Computed values

With RPBE, we obtain for AsCu$_{3}$ (110) (space group #220) a RPBE molecular adsorption energy of O$_{2}$ of -0.74 eV.